Calculated properties

Task: estimate the LAK on r2SCAN geometries result for AlN (P63mc) with Sn on 6.25% of the Al sites (3.0×10²¹ cm⁻³) (periodic array of neutral dopants, at the undoped r2SCAN lattice, no spin-orbit coupling) (remark: not checked against measurements).
Answer: mean energy of the minority-spin Sn p level in the conduction band (above the valence band edge) 6.27 eV, bottom of the minority-spin Sn p level in the conduction band (above the valence band edge) 5.79 eV, top of the minority-spin Sn p level in the conduction band (above the valence band edge) 6.91 eV, filling of the minority-spin Sn p level in the conduction band 0.0 % and share on Sn of the minority-spin Sn p level in the conduction band 28 %